Calculated properties

| compound | symmetry | functional | result |
|---|---|---|---|
| CaAu5 | F-43m | r2SCAN+rVV10 | mean atomic volume 19.5 Å^3/atom |
| NbWMo4 | Cmmm | DFT (r2SCAN) | lowest q = 0 optical phonon frequency ν_opt (minus sign if imaginary) 158.4 cm^-1 |